DFT results

At the r2SCAN+rVV10 level, the neutral Se vacancy in orthorhombic AgAlTeSe [I212121] (in the selenium-rich limit) shows a defect formation enthalpy ΔHf of 2.77 eV.
According to r2SCAN meta-GGA, the neutral O vacancy in rhombohedral YBi3Ru4O14 [R-3m] (in the oxygen-rich limit) has a defect formation enthalpy ΔHf of 2.98 eV.
At the r2SCAN meta-GGA level, the neutral N vacancy in hexagonal ZnTi4N3 [P63/mmc] (in the nitrogen-rich limit) shows a defect formation enthalpy ΔHf of 3.35 eV.
According to r2SCAN meta-GGA, a neutral O vacancy in LiCuSnO4 [C2/m] (O-rich) has a defect formation enthalpy ΔHf of 1.72 eV.